DFT results

In2SnSe3 (P21/m) / rev-vdW-DF2 / formation enthalpy: -0.45 eV/atom
V9Nb4 (No. 166) / HSE / computed bandgap energy: 0.00 eV
LiMgFeO3 (No. 44), -1.5% [001] uniaxial strain / GGA-PBEsol (remark: doubtful: it relaxed to a cell whose proportions differ from the given one's by over 8%) / computed bandgap energy: 0.37 eV
CdZnGeSe4 (I-4), -4.5% biaxial strain in the (001) plane / TASK / harmonic average of the effective mass of holes over crystal directions: 0.725 mₑ